{"formula": "Ca₃Hg₂As₃P", "sg": "Cm", "xc": "DFT-r2SCAN", "near-Fermi-level density of states (DOS, window half-width ≈ 0.4 eV) [states/eV per atom]": 0.087, "excess enthalpy over a mechanical mixture of C2/m Ca₃Hg₂As₄ and C2/m Ca₃Hg₂P₄ [meV/atom]": 7.342}
{"formula": "Ca₂PdAu₃In₂", "sg": "P3m1", "case": "Vac_Ca[0] center (14-fold site), 32-atom cell", "xc": "r²SCAN+SOC", "near-Fermi-level density of states (DOS, window half-width ≈ 0.4 eV) [states/eV per atom]": 0.419}
{"formula": "CaIn6Sn", "sg": "P4/mmm", "case": "Mg substituting for In (site 1 of 2), 1 in 24", "xc": "DFT-HSE06", "remark": "doubtful", "near-Fermi-level density of states (DOS, window half-width ≈ 0.4 eV) [states/eV per atom]": 0.378}
{"formula": "Nb₆FeSn₂", "sg": "P31m", "xc": "AM05", "near-Fermi-level density of states (DOS, window half-width ≈ 0.4 eV) [states/eV per atom]": 0.804}
{"formula": "V₂Ir₃Zn", "sg": "P4/mmm", "case": "Cu_Zn center, 1 in 4", "xc": "r²SCAN+D3(BJ)", "near-Fermi-level density of states (DOS, window half-width ≈ 0.4 eV) [states/eV per atom]": 0.821}
{"formula": "La₄PSeS₂", "sg": "I-4m2", "xc": "DFT-PBEsol", "near-Fermi-level density of states (DOS, window half-width ≈ 0.4 eV) [states/eV per atom]": 0.486, "G_VRH [GPa]": 44.30, "Hill-averaged Young's modulus [GPa]": 113.0, "maximum zone-centre phonon frequency ω_max of the modelled cell [cm^-1]": 265.1, "excess enthalpy over a mechanical mixture of I4/mmm La₄PSe₃ and I4/mmm La₄PS₃ [meV/atom]": 7.915, "νH": 0.276}
{"formula": "HfZrCTe", "sg": "P6₃mc", "case": "Vac_Te[0] center, 32-atom cell", "xc": "DFT-PBEsol", "near-Fermi-level density of states (DOS, window half-width ≈ 0.4 eV) [states/eV per atom]": 0.320}
{"formula": "ordered Mg₀.₂₅Zn₀.₇₅La", "sg": "Pmmm", "case": "Ca_La center (next to 6 La, 2 Mg and 6 Zn), 1 in 16", "xc": "DFT-HSE06", "near-Fermi-level density of states (DOS, window half-width ≈ 0.4 eV) [states/eV per atom]": 0.810}
{"formula": "Ca₂PdAl₃", "sg": "R-3m", "case": "Ge_Al center, 1 in 12", "xc": "HISS", "near-Fermi-level density of states (DOS, window half-width ≈ 0.4 eV) [states/eV per atom]": 0.363}
{"formula": "LaYAl₂", "sg": "Fm-3m", "xc": "DFT-HSE06", "near-Fermi-level density of states (DOS, window half-width ≈ 0.4 eV) [states/eV per atom]": 0.303}
{"formula": "Ti3Ta2Nb2Ru7", "sg": "Pm", "case": "neutral Ru vacancy (site 3 of 7), 28-atom cell", "xc": "BEEF-vdW", "near-Fermi-level density of states (DOS, window half-width ≈ 0.4 eV) [states/eV per atom]": 0.701}
{"formula": "IrPt₂Al₃", "sg": "I4/mmm", "case": "Vac_Al[0] center (next to 4 Al, 2 Ir and 6 Pt), 24-atom cell", "xc": "DFT-r2SCAN", "near-Fermi-level density of states (DOS, window half-width ≈ 0.4 eV) [states/eV per atom]": 0.209}
{"formula": "TaW₂SnS₈", "sg": "Imm2", "xc": "r²SCAN+rVV10+SOC", "near-Fermi-level density of states (DOS, window half-width ≈ 0.4 eV) [states/eV per atom]": 0.203}
{"formula": "Ag₇Cu₃", "sg": "R-3m", "case": "Vac_Cu[0] center (6-fold site), 40-atom cell", "xc": "r²SCAN+D3(BJ)-ATM", "near-Fermi-level density of states (DOS, window half-width ≈ 0.4 eV) [states/eV per atom]": 0.267}
{"formula": "La3Pd5Si", "sg": "C2/m", "xc": "WC", "near-Fermi-level density of states (DOS, window half-width ≈ 0.4 eV) [states/eV per atom]": 0.529}
{"formula": "SrIr₂B₂", "sg": "Fddd", "case": "C_B center, 1 in 12", "xc": "rev-vdW-DF2", "near-Fermi-level density of states (DOS, window half-width ≈ 0.4 eV) [states/eV per atom]": 0.214}